DFT results

Crystal  Space group  Functional  Cell volume per atom [Å³ per atom]
Ba2AgP  R3m  SCAN  38.1
LiAgTe  F-43m, No. 216  PBEsol  22.1